Calculated properties

Calculations on interstitial O at the asymmetric 52.2° grain boundary (3 -4 0)/(2 -11 10) (Σ75) in fcc Ir (site ranked 16 of 132 from the most stable by a learned potential, 0.9 solute atoms per nm²) with DFT (r2SCAN) (remark: not checked against measurements) yield a solute energy relative to that at its most favourable site in bulk Ir (negative values indicate a segregation tendency) of -1.39 eV.